Simulation summary

formula, symmetry, functional, shear modulus G [GPa], Young's modulus of elasticity [GPa], Poisson's ratio ν, calculated density [g/cm³], bulk modulus B [GPa], universal anisotropy index A^U, experiment
Au6BaGe, R-3m, r2SCAN meta-GGA, 15.2, 43.0, 0.42, 12.7, 84.9, 2.9, -
BiPdLa, F-43m, r2SCAN+rVV10, 36.3, 94.7, 0.30, 9.23, 80.0, 0.20, "Young's modulus = 83 GPa (half-Heusler, polycrystal, spark plasma sintered, PEM)"
GaInAg2Ba, Imm2, r2SCAN meta-GGA, 19.1, 51.1, 0.34, 7.10, 52.1, 1.1, -
SnAg2Se2S, Cmc2_1, r2SCAN+rVV10, 11.0, 30.8, 0.39, 5.58, 46.2, 0.47, -
SnY5Si2, I4/mcm, r2SCAN meta-GGA, 41.6, 103, 0.24, 4.96, 65.2, 0.43, -
ScMgPd4Ga2, R-3m, r2SCAN meta-GGA, 37.5, 103, 0.37, 8.54, 137, 2.1, -
Au6PdSc, C2/m, r2SCAN meta-GGA, 30.0, 84.3, 0.40, 15.9, 147, 1.6, -
Al3Cr, C2/m, r2SCAN meta-GGA, 74.5, 178, 0.19, 3.73, 96.5, 0.34, -
Cs2Li3GaO4, Ibam, r2SCAN meta-GGA, 27.9, 70.8, 0.27, 4.70, 50.6, 2.3, -
PdBa2S3, Immm, r2SCAN+rVV10, 29.0, 74.2, 0.28, 4.93, 54.2, 0.85, -
Ni3MgP2, C2/m, r2SCAN meta-GGA, 64.8, 171, 0.32, 5.83, 159, 0.12, -
In2MnTi6, P-62m, r2SCAN meta-GGA, 54.1, 137, 0.27, 5.87, 98.7, 0.08, -
Al3Nb2Hf2, P6/mmm, r2SCAN meta-GGA, 99.4, 242, 0.22, 8.32, 143, 0.05, -
Al4AgCu3Y2, P-4m2, r2SCAN meta-GGA, 44.1, 115, 0.31, 5.48, 98.3, 0.32, -
Al4V2Sc, I4/mmm, r2SCAN meta-GGA, 88.6, 209, 0.18, 3.73, 109, 0.30, -
FeScGe, P-62m, r2SCAN meta-GGA, 73.5, 181, 0.23, 5.87, 111, 0.01, -